polar orthorhombic (Pca21) HfO₂ with Si on 6.25% of the cation sites, (001) growth plane, +1% biaxial strain, disorder represented by a single quasi-random Hf₃₀Si₂O₆₄ supercell | PBEsol (remark: not checked against measurements; the polar phase is strongly distorted) | lattice constant a 5.317 Å | lattice constant b 5.038 Å | lattice constant c 4.994 Å
GaN (wurtzite), Mg content 33.3% and Ta content 16.7% of cation sites, unstressed, disorder represented by a single Ga₂₄Mg₁₆Ta₈N₄₈ quasirandom cell | HSE06 (remark: not checked against measurements) | lattice constant a 3.307 Å | lattice constant c 5.202 Å
wurtzite AlN with Lu on 33.3% of the cation sites, (0001) film at 0% biaxial strain, one quasi-random Al32Lu16N48 cell | PBEsol (remark: not checked against measurements) | lattice constant a 3.317 Å | lattice constant c 5.101 Å
AlN (wurtzite), Mg content 16.7% and Hf content 16.7% of cation sites, (0001) growth plane, +2% biaxial strain, disorder represented by a single quasi-random Al₃₂Mg₈Hf₈N₄₈ supercell | r2SCAN+rVV10 (remark: not checked against measurements) | lattice constant a 3.301 Å | lattice constant c 4.915 Å
perovskite BaZrO3, (001) film at -2% biaxial strain, space group I4/mcm, pseudocubic axes a ≤ b | r2SCAN+rVV10 (remark: not checked against measurements) | lattice constant a 4.110 Å | lattice constant b 4.110 Å | lattice constant c 4.251 Å | volume per formula unit 71.81 Å³ | mean bond angle at the anions that join octahedra 170.9 degrees
In-substituted wurtzite Zn₀.₆₇Mg₀.₃₃O (cation-site fraction 8.33%) with compensating cation vacancies (cation-site fraction 4.17%), unstressed, disorder represented by a single Zn₂₆Mg₁₆In₄O₄₈ quasirandom cell | HSE06 (remark: not checked against measurements) | lattice constant a 3.329 Å | lattice constant c 5.034 Å
polar orthorhombic (Pca21) HfO2 with Sr on 3.12% of the cation sites and compensating vacancies on 1.56% of the O sites, (111) film at -1% biaxial strain, one quasi-random Hf31SrO63 cell | LDA (remark: not checked against measurements) | lattice constant a 5.171 Å | lattice constant b 4.965 Å | lattice constant c 5.002 Å
intermetallic YPt₂In [P6₃/mmc, #194] | r2SCAN | lattice constant a 4.548 Å | lattice constant c 9.019 Å
layered hexagonal (held flat) Al0.67Sc0.33N with Ti on 6.25% of the cation sites and compensating vacancies on 2.08% of the cation sites, stress-free, one quasi-random Al28Sc16Ti3N48 cell | r2SCAN+rVV10 (remark: not checked against measurements) | lattice constant a 3.446 Å | lattice constant c 4.288 Å
ScCu₂Si₂ (scandium copper silicide) [I4/mmm, #139] | r2SCAN | lattice constant a 3.8024 Å | lattice constant c 10.0161 Å
polar Pca2₁ phase of Hf₀.₅Zr₀.₅O₂ with 6.25 cat.% Sc and compensating vacancies on 1.56% of O sites, (111) growth plane, +1% biaxial strain, disorder represented by a single quasi-random Hf₁₅Zr₁₅Sc₂O₆₃ supercell | r2SCAN (remark: not checked against measurements) | lattice constant a 5.276 Å | lattice constant b 5.067 Å | lattice constant c 5.111 Å
O-site co-substituted SrTiO₃ perovskite (1 N + 1 F, 8-f.u. cell), lowest-energy config. found, stress = 0, SG P1, pseudocubic a ≤ b ≤ c | LDA (remark: not checked against measurements; its symmetry isn't settled) | lattice constant a 3.839 Å | lattice constant b 3.839 Å | lattice constant c 3.909 Å | volume per formula unit 57.60 Å³ | mean bond angle at the anions that join octahedra 169.9 degrees | largest deviation of a cell angle from 90° 0.1 degrees